formula	space group	case	method	result	expt.
ErVO<sub>4</sub>	#141	-	r2SCAN+U	crystal density 6.03 g/cm³; energy above the convex hull of competing phases -158 meV per atom	-
GeTeSe	#14	-	r2SCAN+D4	crystal density 4.88 g/cm³; energy above the convex hull of competing phases 26 meV per atom	GeTeSe (β): density = 5.2 g/cm³ (phase obtained by shock compression)
AgZnGaS<sub>3</sub>	#20	-	r2SCAN	crystal density 4.51 g/cm³; energy above the convex hull of competing phases 15 meV per atom; cohesive energy (E<sub>coh</sub>) 3.41 eV per atom	-
HfCoGe	#189	-	r2SCAN	crystal density 11.31 g/cm³; energy above the convex hull of competing phases -71 meV per atom; cohesive energy (E<sub>coh</sub>) 5.62 eV per atom; density of states at the Fermi level 0.24 per eV per atom	-
NiSnO<sub>3</sub>	#148	-	r2SCAN+U	crystal density 6.71 g/cm³; energy above the convex hull of competing phases 52 meV per atom	-
Bi<sub>2</sub>O<sub>2</sub>(BO<sub>3</sub>)	#36	-	r2SCAN	crystal density 8.25 g/cm³; energy above the convex hull of competing phases 77 meV per atom; cohesive energy (E<sub>coh</sub>) 4.70 eV per atom; density of states at the Fermi level 0.28 per eV per atom	-
Sr<sub>3</sub>VO<sub>5</sub>F	#8	non-spin-polarized	r2SCAN	crystal density 4.16 g/cm³; cohesive energy (E<sub>coh</sub>) 5.75 eV per atom	-
Ti<sub>2</sub>Mo<sub>2</sub>C<sub>3</sub>	#12	-	r2SCAN	crystal density 6.79 g/cm³; energy above the convex hull of competing phases 34 meV per atom; cohesive energy (E<sub>coh</sub>) 6.82 eV per atom; density of states at the Fermi level 0.35 per eV per atom	-
GdAuTe<sub>2</sub>	#113	-	r2SCAN	crystal density 8.59 g/cm³; energy above the convex hull of competing phases 59 meV per atom; cohesive energy (E<sub>coh</sub>) 4.00 eV per atom	-
In<sub>2</sub>GaAs<sub>3</sub>	#119	-	r2SCAN+rVV10	crystal density 5.54 g/cm³; energy above the convex hull of competing phases 21 meV per atom; cohesive energy (E<sub>coh</sub>) 3.28 eV per atom	-
PdCr<sub>2</sub>O<sub>6</sub>	#58	-	r2SCAN+U	crystal density 5.50 g/cm³; energy above the convex hull of competing phases 54 meV per atom	-
Li3NiFe4O8	P-4m2	-	r2SCAN+U	crystal density 4.94 g/cm³; energy above the convex hull of competing phases 55 meV per atom	-
Cu<sub>2</sub>HgSnTeSe<sub>3</sub>	#8	-	r2SCAN+rVV10	crystal density 6.58 g/cm³; energy above the convex hull of competing phases 30 meV per atom; cohesive energy (E<sub>coh</sub>) 3.16 eV per atom; density of states at the Fermi level 0.02 per eV per atom	-
Ag<sub>2</sub>BeSnS<sub>4</sub>	#121	-	r2SCAN	crystal density 4.63 g/cm³; energy above the convex hull of competing phases 36 meV per atom; cohesive energy (E<sub>coh</sub>) 3.57 eV per atom	-
scheelite-type BaMoO<sub>4</sub>	#88	-	r2SCAN+U	crystal density 4.91 g/cm³; energy above the convex hull of competing phases -113 meV per atom	density = 4.975 g/cm³ (scheelite)
In<sub>2</sub>AlP<sub>3</sub>	#44	-	r2SCAN+rVV10	crystal density 4.10 g/cm³; energy above the convex hull of competing phases 6 meV per atom; cohesive energy (E<sub>coh</sub>) 3.76 eV per atom	-